## α-cristobalite SiO2(101) slab bearing 4.9 single silanols (≡Si-OH) per square nanometer of surface, band of the symmetric C-H stretch of CH3 bonded to Si (3 modes per cell) at the reacting site before the step O-SiMe3* + ZrCp(NMe2)3 → O-Zr(C5H5)(NMe2)2* + SiMe3(NMe2) (earlier: SiMe3(NMe2) binds at O-H and loses NMe2 as HNMe2), cell area 1.6 nm²
GGA-PBEsol results
remark: not checked against measurements
infrared intensity (per cell, field normal to the surface): 1.6 km/mol

## otherwise H-covered Si(110), band of the Si-H stretch of SiH bonded to three Si (one mode per cell) at the reacting site after the step Si2H6(g) → SiH3* + SiH3* (at two bonded surface atoms (bare Si and bare Ge)), 1.3 nm² cell
rev-vdW-DF2 results
remark: not checked against measurements; the product may have lower forms
infrared intensity (per cell, field normal to the surface): 6.3 km/mol

## amorphous InGaZnO4 slab bearing 6.9 OH per square nanometer of surface, band of the bend of OH bonded to In and Zr (the higher in wavenumber of 2 such; one mode per cell) at the reacting site before the step O-ZrCl3* + H2O → O-ZrCl2(OH)* + HCl (earlier: ZrCl4 binds at O-H and loses Cl as HCl), cell area 1.2 nm²
GGA-PBEsol results
remark: not checked against measurements; one small patch, and a learned potential made the glass; other bonds also changed, which the equation doesn't show; rough, from few k-points
infrared intensity (per cell, summed over both in-plane directions): 78 km/mol